Computed values

r²SCAN predicts that the (210) facet of Zr4CN3 (space group Pm-3m) (terminated by Zr2CN over Zr2N2 and, on the other side, terminated by Zr2N2 over Zr2CN) has an averaged surface energy E_surf of 2.37 J/m2 and a mean surface stress (fxx + fyy)/2 (tension positive) of 1.7 N/m. r²SCAN predicts that the (100) surface of Pd2ZrGa (space group Fm-3m) (ending in half a plane of ZrGa over 2 Pd) has an averaged surface energy E_surf of 1.80 J/m2 and a mean surface stress (fxx + fyy)/2 (tension positive) of 2.7 N/m. r²SCAN predicts that the (0001) facet of Y3Mg3IrPdCu (space group P-6) (terminated by Mg3IrPd over Y3Cu and, on the other side, terminated by Y3Cu over Mg3IrPd) has an averaged surface energy E_surf of 1.21 J/m2 and a mean surface stress (fxx + fyy)/2 (tension positive) of 0.8 N/m. r²SCAN gives the (100) facet of Ca3AlO (space group Pm-3m) (terminated by CaAl over Ca2O and, on the other side, terminated by Ca2O over CaAl) an averaged surface energy E_surf of 0.78 J/m2 and a mean surface stress (fxx + fyy)/2 (tension positive) of 0.5 N/m. r²SCAN gives the (101) facet of CuMg7O8 (space group P4/mmm) (terminated by CuMgO2 over Mg2O2 and, on the other side, terminated by Mg2O2 over Mg2O2 and Mg2O2) an averaged surface energy E_surf of 1.77 J/m2 and a mean surface stress (fxx + fyy)/2 (tension positive) of 1.6 N/m. r²SCAN predicts that the (001) facet of Pr2Tl (space group Pmmn) (terminated by PrTl over PrTl and, on the other side, terminated by 2 Pr over Pr) has an averaged surface energy E_surf of 0.97 J/m2 and a mean surface stress (fxx + fyy)/2 (tension positive) of 0.7 N/m. r²SCAN predicts that the (001) facet of Mn4Co5Ga (space group P4/mmm) (terminated by Ga over Co and, on the other side, terminated by Co over Mn, Co, Mn, Co, Mn, Co and Mn) has an averaged surface energy E_surf of 2.19 J/m2 and a mean surface stress (fxx + fyy)/2 (tension positive) of 1.5 N/m. r²SCAN predicts that the (001) facet of FeSeS (space group Pmn2_1) (terminated by S over Fe and, on the other side, terminated by Se over Fe) has an averaged surface energy E_surf of 1.49 J/m2 and a mean surface stress (fxx + fyy)/2 (tension positive) of 1.6 N/m. r²SCAN predicts that the (001) facet of La2Sn5 (space group Cmmm) (terminated by 7 Sn over La4Sn3 and, on the other side, terminated by La4Sn3 over 7 Sn) has an averaged surface energy E_surf of 0.86 J/m2 and a mean surface stress (fxx + fyy)/2 (tension positive) of 1.0 N/m. r²SCAN gives the (001) facet of CaCu2Si2 (space group I4/mmm) (terminated by Ca over Si and, on the other side, terminated by Si over 2 Cu) an averaged surface energy E_surf of 1.58 J/m2 and a mean surface stress (fxx + fyy)/2 (tension positive) of 0.2 N/m. r²SCAN predicts that the (001) facet of BaN2 (space group C2/c) (terminated by N over N and, on the other side, terminated by Ba over N) has an averaged surface energy E_surf of 0.90 J/m2 and a mean surface stress (fxx + fyy)/2 (tension positive) of -0.3 N/m. r²SCAN gives the (210) facet of V3As2 (space group P4/m) (terminated by V over 2 V and VAs2 and, on the other side, terminated by V over VAs2) an averaged surface energy E_surf of 1.55 J/m2 and a mean surface stress (fxx + fyy)/2 (tension positive) of 0.4 N/m. r2SCAN+rVV10 predicts that the (101) facet of Al2SbAs (space group I-42d) (terminated by half a plane of Al over As and, on the other side, terminated by half a plane of Al over Sb) has an averaged surface energy E_surf of 1.18 J/m2, a position of filled surface states above the valence band edge of 0.90 eV, a surface LUMO depth below the bulk conduction band minimum of 0.43 eV and a mean surface stress (fxx + fyy)/2 (tension positive) of 1.1 N/m. r²SCAN gives the (100) surface of Ni3Cu (space group C2/m) (ending in NiCu over 2 Ni and, on the other side, ending in 2 Ni over NiCu) an averaged surface energy E_surf of 1.98 J/m2 and a mean surface stress (fxx + fyy)/2 (tension positive) of 2.1 N/m. r2SCAN+rVV10 gives the (312) surface of Cu2CdIn2Se5 (space group Cm) (ending in Cu2CdIn2Se5 over Cu2CdIn2Se5) an averaged surface energy E_surf of 0.53 J/m2 and a mean surface stress (fxx + fyy)/2 (tension positive) of 0.3 N/m. r²SCAN gives the (100) surface of PdCu3N (space group Pm-3m) (ending in PdCu over Cu2N and, on the other side, ending in Cu2N over PdCu) an averaged surface energy E_surf of 1.43 J/m2 and a mean surface stress (fxx + fyy)/2 (tension positive) of 3.0 N/m. r2SCAN+U gives the (010) facet of MgNiO3 (space group Pnma) (terminated by O over Ni and, on the other side, terminated by MgO over O) an averaged surface energy E_surf of 1.46 J/m2, a position of filled surface states above the valence band edge of 0.30 eV and a mean surface stress (fxx + fyy)/2 (tension positive) of 0.4 N/m. r2SCAN+rVV10 predicts that the (010) surface of Mg2CdZn2Se5 (space group Imm2) (ending in MgSe over MgSe and, on the other side, ending in ZnSe over CdSe) has an averaged surface energy E_surf of 0.58 J/m2 and a mean surface stress (fxx + fyy)/2 (tension positive) of 0.3 N/m. r²SCAN predicts that the (001) surface of Ca3Zn3Al (space group Cmcm) (ending in CaZn over Ca and, on the other side, ending in Ca over Zn) has an averaged surface energy E_surf of 0.76 J/m2 and a mean surface stress (fxx + fyy)/2 (tension positive) of 0.5 N/m. r²SCAN gives the (001) surface of Ca2Pd3GaSi4 (space group P-4m2) (ending in half a plane of Ca over Pd and, on the other side, ending in half a plane of Ca over Si) an averaged surface energy E_surf of 1.36 J/m2 and a mean surface stress (fxx + fyy)/2 (tension positive) of 0.3 N/m. r²SCAN gives the (101) facet of SrZn11 (space group I4_1/amd) (terminated by Sr over 2 Zn and, on the other side, terminated by 2 Zn over 2 Zn and 3 Zn) an averaged surface energy E_surf of 1.15 J/m2 and a mean surface stress (fxx + fyy)/2 (tension positive) of 0.8 N/m. r²SCAN gives the (01-12) facet of NiGaV3Se8 (space group R3m) (terminated by 2 Se over NiSe2 and, on the other side, terminated by 4 Se over 2 V) an averaged surface energy E_surf of 0.29 J/m2 and a mean surface stress (fxx + fyy)/2 (tension positive) of 1.1 N/m. r²SCAN gives the (110) facet of Mn3InC (space group Pm-3m) (terminated by MnInC over 2 Mn and, on the other side, terminated by 2 Mn over MnInC) an averaged surface energy E_surf of 1.81 J/m2 and a mean surface stress (fxx + fyy)/2 (tension positive) of 1.3 N/m. r²SCAN gives the (111) facet of half-Heusler NiZnSb (terminated by Zn over Ni and, on the other side, terminated by Sb over Ni) an averaged surface energy E_surf of 0.97 J/m2 and a mean surface stress (fxx + fyy)/2 (tension positive) of -0.3 N/m.